DFT results

Calculations on Zn substituting for Mg in MgSc2CSn (P2/m) (1 in 6) with HSE06 yield a density of states within about 0.4 eV of the Fermi level of 0.100 states/eV per atom.